Q: What does DFT (r2SCAN) give for the (0001) surface of Ga2PAs (R-3m) (13.0 Å film)?
A: The E_surf is 1.5 J/m².

Task: estimate the hybrid DFT (HSE06) result for the (010) surface of Ag2CdSiS3Te (Cm) (3.9 Å film).
Answer: E_surf 0.3 J/m²

Q: What does r²SCAN+rVV10 give for the (001) surface of orthorhombic TiCoP (Pnma) (t_film = 6.8 Å)?
A: The E_surf is 3.1 J/m².

Task: estimate the MACE-MPA-0+D3(BJ) (machine-learned potential) result for the (010) surface of Rb4IrO4 (C2/m) (9.7 Å film).
Answer: E_surf 0.7 J/m²

Q: What does hybrid DFT (HSE06) give for the (010) surface of monoclinic PtNi2Cu3 (Cm) (t_film = 5.2 Å) (remark: doubtful: it includes the strain energy of another functional's geometry)?
A: The E_surf is 1.1 J/m².

Q: What does r²SCAN+rVV10 give for the (100) surface of Mg7Zn2Al2 (C2/m) (10.6 Å film) (remark: doubtful: it includes the strain energy of another functional's geometry)?
A: The E_surf is 1.0 J/m².

Q: What does DFT-PBEsol give for the (101) surface of tetragonal La3Cr2N6 (I4/mmm) (t_film = 7.5 Å)?
A: The E_surf is 1.2 J/m².

Task: estimate the MS-B86bl result for the (110) surface of tetragonal ordered Zr0.2Ti0.8 (I4/m) (t_film = 13.9 Å) (remark: doubtful: it includes the strain energy of another functional's geometry).
Answer: E_surf 2.0 J/m²

Task: estimate the DFT (r2SCAN) result for the (100) surface of monoclinic Fe2Pd8Al (C2/m) (t_film = 6.6 Å).
Answer: E_surf 1.9 J/m²

Task: estimate the DFT-PBEsol result for the (100) surface of stannite Ag2CdGeSe4 (t_film = 8.8 Å).
Answer: E_surf 0.6 J/m²

Task: estimate the PET-OMat-S (machine-learned potential) result for the (110) surface of orthorhombic Cu2SnSSe2 (Cmc21) (t_film = 11.8 Å).
Answer: E_surf 0.3 J/m²

Task: estimate the SOGGA result for the (010) surface of orthorhombic BaPd5Ga2 (Immm) (t_film = 10.6 Å) (remark: doubtful: it includes the strain energy of another functional's geometry).
Answer: E_surf 1.4 J/m²